Formula, Space group, Theory, Result
BaBC3N3(CN), "C2/m, monoclinic", r²SCAN, volume 17.1 Å³/atom
Mg5Pd, "P4/mmm, tetragonal", "r2SCAN, for the best-conducting or the mean polarisation", energy of the lowest plasmon for the best-conducting or the mean polarisation 11.02 eV